MnBr2·4H2O (P21/c): calculated and measured properties

Formation energy: calculated: r2SCAN+U+rVV10 -1.139 eV/atom | expt.: -367.5 kcal/mol for MnBr2(H2O)4, or -1.062 eV/atom (formation enthalpy, 298 K); -380.1 kcal/mol for MnBr2(H2O)4, or -1.099 eV/atom (formation enthalpy, 298 K); -1575 kJ/mol for MnBr2(H2O)4, or -1.088 eV/atom (formation enthalpy, single crystal); -1539 kJ/mol for MnBr2(H2O)4, or -1.063 eV/atom (formation enthalpy, monoclinic, 298 K)